[r2SCAN+rVV10] Ag8Hg3Sn4ReSe16 (P1): mass per unit volume = 6.51 g cm⁻³, formation energy with respect to competing phases = 118 meV atom⁻¹, cohesive energy = 3.08 eV per atom
[r2SCAN+rVV10] IrNb9S20 (P-1): mass per unit volume = 4.70 g cm⁻³, formation energy with respect to competing phases = 53 meV atom⁻¹, cohesive energy = 5.45 eV per atom, Fermi-level density of states = 0.31 per eV per atom
[r2SCAN+D4] LaHBr (No. 166): mass per unit volume = 4.97 g cm⁻³, formation energy with respect to competing phases = -44 meV atom⁻¹, Fermi-level density of states = 0.15 per eV per atom
[LDA] Ti3GaC2 (P63/mmc): mass per unit volume = 5.52 g cm⁻³, formation energy with respect to competing phases = -9 meV atom⁻¹, Fermi-level density of states = 0.29 per eV per atom
[r²SCAN] Sr2MgN2 (No. 139): mass per unit volume = 3.75 g cm⁻³, formation energy with respect to competing phases = 142 meV atom⁻¹, cohesive energy = 3.61 eV per atom
[GGA-PBEsol] kotulskite (palladium monotelluride) (No. 194): mass per unit volume = 9.24 g cm⁻³, formation energy with respect to competing phases = 2 meV atom⁻¹, Fermi-level density of states = 0.52 per eV per atom [measured: density 9.18 g/cm³ (kotulskite, nickeline type)]
[GGA-PBEsol] Hf4C3N (R-3m): mass per unit volume = 13.16 g cm⁻³, formation energy with respect to competing phases = 9 meV atom⁻¹, Fermi-level density of states = 0.15 per eV per atom
[r²SCAN] AuSi15C16 (No. 8): mass per unit volume = 3.95 g cm⁻³, formation energy with respect to competing phases = 192 meV atom⁻¹, cohesive energy = 6.19 eV per atom
[r²SCAN] Y5NiS4 (C2/m): mass per unit volume = 4.88 g cm⁻³, formation energy with respect to competing phases = 22 meV atom⁻¹, cohesive energy = 5.59 eV per atom, Fermi-level density of states = 0.50 per eV per atom
[r²SCAN] LiTc3As2 (No. 12): mass per unit volume = 7.69 g cm⁻³, formation energy with respect to competing phases = 6 meV atom⁻¹, cohesive energy = 4.69 eV per atom, Fermi-level density of states = 0.47 per eV per atom
[r2SCAN+rVV10] Cu2HgSiTe3S (No. 8): mass per unit volume = 6.33 g cm⁻³, formation energy with respect to competing phases = 46 meV atom⁻¹, cohesive energy = 3.23 eV per atom
[r²SCAN] Al32F (P-43m), no spin: mass per unit volume = 2.81 g cm⁻³, cohesive energy = 3.58 eV per atom, Fermi-level density of states = 0.392 per eV per atom
[r²SCAN] NaInS2 (R-3m): mass per unit volume = 3.99 g cm⁻³, formation energy with respect to competing phases = -72 meV atom⁻¹, cohesive energy = 3.45 eV per atom
[r2SCAN+rVV10] Ba2LaAg5S6 (C2/m): mass per unit volume = 5.78 g cm⁻³, formation energy with respect to competing phases = -18 meV atom⁻¹, cohesive energy = 4.34 eV per atom
[r²SCAN] half-Heusler lithium zinc phosphide: mass per unit volume = 3.69 g cm⁻³, formation energy with respect to competing phases = -132 meV atom⁻¹, cohesive energy = 2.80 eV per atom
[r²SCAN] Zr7Ir2Te2 (No. 44): mass per unit volume = 8.69 g cm⁻³, formation energy with respect to competing phases = 35 meV atom⁻¹, cohesive energy = 6.12 eV per atom, Fermi-level density of states = 0.88 per eV per atom